Calculated properties

[DFT (r2SCAN)] orthorhombic AlReSi in Pnma: magnetic moment = 0.00 Bohr magnetons per atom
[DFT (r2SCAN)] CaReH8 in Cm: magnetic moment = 0.00 Bohr magnetons per atom
[rev-vdW-DF2] HgF in I4/mmm: magnetic moment = 0.00 Bohr magnetons per atom
[DFT (r2SCAN)] cubic MgSc₃O in Pm3̄m: magnetic moment = 0.00 Bohr magnetons per atom
[hybrid DFT (HSE06)] tetragonal CaSrO₂ in I4₁/amd: magnetic moment = 0.00 Bohr magnetons per atom
[DFT (r2SCAN)] trigonal InPt₂Sb in P3̄m1: magnetic moment = 0.00 Bohr magnetons per atom
[DFT (r2SCAN)] orthorhombic Rb₂Na₃C₂N₇ in Fmmm: magnetic moment = 0.00 Bohr magnetons per atom
[r2SCAN+rVV10] tetragonal Pb₄OSe₃ in P4/nmm: magnetic moment = 0.00 Bohr magnetons per atom